When an O atom (bonded to 1 In, 1 Ga and 1 Zn; 3.37 Å from the defect) at interstitial H (charge +1; as a hydroxyl; nearest metals Zn at 2.4 Å, Ga at 2.5 Å, Ga at 2.5 Å, In at 2.6 Å and In at 3.0 Å) in InGaZnO$_{4}$ in a low-density amorphous state at 5.53 g/cm³ is calculated with HSE06 on r2SCAN geometries (remark: such values missed their lab check; a learned potential made the glass), the ¹⁷O quadrupolar coupling constant C_Q is 6.26 MHz.
When the reaction HfCl4 → HfCl3* + Cl* (dissociative adsorption) on bare α-quartz SiO2(0001), closed by siloxane bridges (1.44 nm² surface cell) is calculated with transition-state theory on r2SCAN+rVV10 (remark: this method missed its lab check on barriers; a lower path may exist; may be largely strain; the saddle may be that of another motion), the log10 of the gas-surface reaction rate in s⁻¹ per free site at a reactant gas pressure of 1 Torr and 100 °C is -49.4, the log10 of the gas-surface reaction rate in s⁻¹ per free site at a reactant gas pressure of 1 Torr and 200 °C is -38.8, the log10 of the gas-surface reaction rate in s⁻¹ per free site at a reactant gas pressure of 1 Torr and 300 °C is -31.9, the log10 of the gas-surface reaction rate in s⁻¹ per free site at a reactant gas pressure of 1 Torr and 400 °C is -27.1, the log10 k (s⁻¹) for barrier crossing from the adsorbed state, 100 °C is -42.4 and the log10 k (s⁻¹) for barrier crossing from the adsorbed state, 200 °C is -31.0.